Simulation summary

1. amorphous In-Zn oxide (In:Zn = 1:2), Zn atom (bonded to 4 O; 2.88 Å from the defect) at an O vacancy holding two H (charge 0; as two H on metals; the missing O was bonded to 1 In and 3 Zn; nearest metals Zn at 1.9 Å, Zn at 2.0 Å, In at 2.1 Å, Zn at 2.7 Å and Zn at 2.9 Å): HSE06 on r2SCAN geometries (remark: such values missed their lab check; a learned potential made the glass) ⁶⁷Zn quadrupolar coupling constant C_Q 45.5 MHz
2. amorphous In-Zn mixed oxide with a molar In-to-Zn ratio of 1:3, Zn atom (bonded to 4 O at 1.93 to 2.02 Å), pristine structure from quench run 7: HSE06 on r2SCAN geometries (remark: such values missed their lab check; a learned potential made the glass) ⁶⁷Zn quadrupolar coupling constant C_Q 17.8 MHz
3. amorphous mixed oxide of indium, gallium and zinc in the atomic proportions 1:3:6, Zn atom (bonded to 3 O; to 4 O without the defect; 2.32 Å from the defect) at interstitial H (charge -1; as a hydroxyl; nearest metals Zn at 2.3 Å, Zn at 2.3 Å, Zn at 2.6 Å, Zn at 2.7 Å and In at 2.8 Å): DFT (r2SCAN) (remark: such values missed their lab check; a learned potential made the glass; metals trap two of the electrons, and in HSE06 such forms are almost never as stable as charge +1) ⁶⁷Zn quadrupolar coupling constant C_Q -14.8 MHz, electric-field-gradient (EFG) asymmetry η 0.47
4. amorphous Ga-Zn mixed oxide with a molar Ga-to-Zn ratio of 1:2, Zn atom (neighbours O at 1.83, 1.85 and 1.94 Å; nearest metal Zn at 2.86 Å; 2.7 Å from the defect) at an O vacancy (charge +2; the missing O was bonded to 1 Ga and 3 Zn; nearest metals Zn at 2.3 Å, Zn at 2.4 Å, Zn at 2.7 Å, Ga at 3.0 Å and Ga at 3.5 Å): LAK on r2SCAN geometries (remark: such values missed their lab check; a learned potential made the glass) ⁶⁷Zn quadrupolar coupling constant C_Q 59.0 MHz, electric-field-gradient (EFG) asymmetry η 0.36
5. amorphous Ga-Zn oxide (Ga:Zn = 1:5), Zn atom (bonded to 4 O; to 5 O without the defect; 2.70 Å from the defect) at an O vacancy holding two H (charge 0; as two H on metals; the missing O was bonded to 1 Ga and 3 Zn; nearest metals Ga at 1.8 Å, Zn at 2.0 Å, Zn at 2.7 Å, Zn at 2.8 Å and Zn at 3.1 Å): LAK on r2SCAN geometries (remark: such values missed their lab check; a learned potential made the glass) ⁶⁷Zn quadrupolar coupling constant C_Q 29.0 MHz
6. amorphous mixed oxide of indium, gallium and zinc in the atomic proportions 1:2:1, Zn atom (bonded to 4 O; 3.28 Å from the defect) at an O vacancy (charge +2; the missing O was bonded to 2 In, 1 Ga and 1 Zn; nearest metals Ga at 2.1 Å, In at 2.3 Å, Zn at 2.6 Å, In at 3.1 Å and Zn at 3.3 Å): LAK on r2SCAN geometries (remark: such values missed their lab check; a learned potential made the glass) ⁶⁷Zn quadrupolar coupling constant C_Q 15.5 MHz
7. amorphous Ga-Zn mixed oxide with a molar Ga-to-Zn ratio of 1:1, Zn atom (bonded to 4 O; 3.03 Å from the defect) at an O vacancy with one H 2.2 Å away (charge -1; as H on metal; the missing O was bonded to 1 Ga and 3 Zn; the metals nearest to the vacant site are Ga at 1.5 Å, Zn at 1.7 Å, Zn at 1.8 Å, Zn at 2.0 Å and Ga at 3.3 Å): DFT (r2SCAN) (remark: such values missed their lab check; a learned potential made the glass; metals trap two of the electrons; the sign means little, as η is near 1) ⁶⁷Zn quadrupolar coupling constant C_Q -22.9 MHz, electric-field-gradient (EFG) asymmetry η 0.94
8. amorphous mixed oxide of indium, gallium and zinc in the atomic proportions 2:1:2, Zn atom (bonded to 4 O; 3.87 Å from the defect) at interstitial H (charge -1; as a hydroxyl; nearest metals Zn at 2.6 Å, Zn at 2.7 Å, In at 2.7 Å, Ga at 3.0 Å and Zn at 3.2 Å): HSE06 on r2SCAN geometries (remark: such values missed their lab check; a learned potential made the glass; it may ionize in a larger cell; metals trap two of the electrons, and in HSE06 such forms are almost never as stable as charge +1; includes a lasting rearrangement of the glass) ⁶⁷Zn quadrupolar coupling constant C_Q -21.9 MHz
9. amorphous mixed oxide of indium, gallium and zinc in the atomic proportions 2:1:3, Zn atom (bonded to 4 O; 3.97 Å from the defect) at an O vacancy holding one H (charge -1; as H on metal; the missing O was bonded to 3 In and 1 Zn; nearest metals In at 2.0 Å, Zn at 2.4 Å, In at 2.4 Å, In at 2.5 Å and Zn at 2.9 Å): LAK on r2SCAN geometries (remark: such values missed their lab check; a learned potential made the glass; metals trap two of the electrons, and in HSE06 such forms are almost never as stable as charge +1; includes a lasting rearrangement of the glass) ⁶⁷Zn quadrupolar coupling constant C_Q 30.6 MHz
10. amorphous In-Zn mixed oxide with a molar In-to-Zn ratio of 5:1, Zn atom (bonded to 4 O; 3.98 Å from the defect) at an O vacancy holding one H (charge +1; as H on metal; the missing O was bonded to 2 In and 1 Zn; nearest metals Zn at 1.9 Å, In at 2.2 Å, In at 2.6 Å, Zn at 2.7 Å and In at 3.3 Å): DFT (r2SCAN) (remark: such values missed their lab check; a learned potential made the glass; includes a lasting rearrangement of the glass; the sign means little, as η is near 1) ⁶⁷Zn quadrupolar coupling constant C_Q -24.3 MHz, electric-field-gradient (EFG) asymmetry η 0.90
11. amorphous In-Ga-Zn oxide (In:Ga:Zn = 1:1:2), Zn atom (bonded to 4 O and 1 H; to 4 O without the defect; 1.85 Å from the defect) at an O vacancy holding two H (charge 0; as two H on metals; the missing O was bonded to 1 Ga and 2 Zn; nearest metals Ga at 1.9 Å, Zn at 1.9 Å, Zn at 2.1 Å, Zn at 3.1 Å and Ga at 3.3 Å): HSE06 on r2SCAN geometries (remark: such values missed their lab check; a learned potential made the glass) ⁶⁷Zn quadrupolar coupling constant C_Q 12.0 MHz
12. amorphous mixed oxide of indium, gallium and zinc in the atomic proportions 5:1:3, Zn atom (bonded to 4 O at 1.92 to 2.04 Å) (the highest in coupling of 3 such), pristine structure from quench run 5: HSE06 on r2SCAN geometries (remark: such values missed their lab check; a learned potential made the glass) ⁶⁷Zn quadrupolar coupling constant C_Q 33.3 MHz
13. amorphous mixed oxide of indium, gallium and zinc in the atomic proportions 1:3:2, Zn atom (bonded to 3 O; to 4 O without the defect; 1.89 Å from the defect) at an O vacancy (charge 0; the missing O was bonded to 2 Ga and 1 Zn; nearest metals Ga at 1.5 Å, Ga at 1.6 Å, Zn at 1.9 Å, Ga at 3.5 Å and Zn at 3.5 Å): HSE06 on r2SCAN geometries (remark: such values missed their lab check; a learned potential made the glass) ⁶⁷Zn quadrupolar coupling constant C_Q 27.9 MHz
14. amorphous In-Zn mixed oxide with a molar In-to-Zn ratio of 1:5, Zn atom (bonded to 4 O; 3.67 Å from the defect) at an O vacancy (charge +2; the missing O was bonded to 4 Zn; nearest metals Zn at 1.9 Å, Zn at 2.2 Å, Zn at 2.5 Å, Zn at 2.5 Å and Zn at 3.3 Å): HSE06 on r2SCAN geometries (remark: such values missed their lab check; a learned potential made the glass; the sign means little, as η is near 1) ⁶⁷Zn quadrupolar coupling constant C_Q 17.9 MHz
15. a-InGaZnO4 (cooling rate 270 K/ps), Zn atom (bonded to 4 O; 2.76 Å from the defect) at interstitial H (charge -1; as a hydroxyl; nearest metals In at 2.4 Å, In at 2.6 Å, Zn at 2.6 Å, Zn at 2.8 Å and Ga at 2.9 Å): HSE06 on r2SCAN geometries (remark: such values missed their lab check; a learned potential made the glass; it may ionize in a larger cell; metals trap two of the electrons, and in HSE06 such forms are almost never as stable as charge +1; includes a lasting rearrangement of the glass) ⁶⁷Zn quadrupolar coupling constant C_Q -29.6 MHz
16. amorphous mixed oxide of indium, gallium and zinc in the atomic proportions 1:1:4, Zn atom (bonded to 5 O at 1.95 to 2.32 Å), pristine structure from quench run 5: HSE06 on r2SCAN geometries (remark: such values missed their lab check; a learned potential made the glass) ⁶⁷Zn quadrupolar coupling constant C_Q -21.8 MHz
17. amorphous Ga-Zn mixed oxide with a molar Ga-to-Zn ratio of 2:1, Zn atom (bonded to 4 O at 1.89 to 2.25 Å), pristine structure from quench run 7: HSE06 on r2SCAN geometries (remark: such values missed their lab check; a learned potential made the glass) ⁶⁷Zn quadrupolar coupling constant C_Q 42.5 MHz
18. amorphous mixed oxide of indium, gallium and zinc in the atomic proportions 2:3:1, Zn atom (bonded to 5 O; 2.94 Å from the defect) at an O vacancy (charge 0; the missing O was bonded to 2 In and 2 Ga; nearest metals Ga at 1.6 Å, In at 1.8 Å, In at 2.5 Å, Ga at 2.8 Å and Zn at 2.9 Å): DFT (r2SCAN) (remark: such values missed their lab check; a learned potential made the glass) ⁶⁷Zn quadrupolar coupling constant C_Q -7.7 MHz, electric-field-gradient (EFG) asymmetry η 0.76
19. amorphous mixed oxide of indium, gallium and zinc in the atomic proportions 4:2:3, Zn atom (bonded to 4 O; 2.69 Å from the defect) at an O vacancy holding one H (charge -1; as H on metal; the missing O was bonded to 2 In and 2 Zn; nearest metals In at 1.7 Å, In at 2.1 Å, Zn at 2.3 Å, Zn at 2.3 Å and In at 3.2 Å): HSE06 on r2SCAN geometries (remark: such values missed their lab check; a learned potential made the glass; metals trap two of the electrons, and in HSE06 such forms are almost never as stable as charge +1) ⁶⁷Zn quadrupolar coupling constant C_Q 26.8 MHz
20. amorphous In-Ga-Zn oxide (In:Ga:Zn = 3:1:1), Zn atom (bonded to 4 O; 3.81 Å from the defect) at interstitial H (charge -1; as H on metal; nearest metals In at 1.9 Å, In at 1.9 Å, Ga at 3.2 Å, Ga at 3.3 Å and Ga at 3.3 Å): DFT (r2SCAN) (remark: such values missed their lab check; a learned potential made the glass; usually not the lowest form at this charge) ⁶⁷Zn quadrupolar coupling constant C_Q 33.7 MHz, electric-field-gradient (EFG) asymmetry η 0.60
21. amorphous In-Zn mixed oxide with a molar In-to-Zn ratio of 2:1, Zn atom (bonded to 3 O; to 4 O without the defect; 2.74 Å from the defect) at interstitial H (charge -1; as a hydroxyl; nearest metals Zn at 2.4 Å, Zn at 2.7 Å, Zn at 2.7 Å, In at 2.8 Å and In at 2.9 Å): LAK on r2SCAN geometries (remark: such values missed their lab check; a learned potential made the glass; it may ionize in a larger cell; metals trap two of the electrons, and in HSE06 such forms are almost never as stable as charge +1; includes a lasting rearrangement of the glass) ⁶⁷Zn quadrupolar coupling constant C_Q 12.5 MHz
22. amorphous In-Ga-Zn oxide (In:Ga:Zn = 1:4:1), Zn atom (bonded to 5 O at 1.91 to 2.29 Å), defect-free, quenched sample 3: HSE06 on r2SCAN geometries (remark: such values missed their lab check; a learned potential made the glass) ⁶⁷Zn quadrupolar coupling constant C_Q 17.0 MHz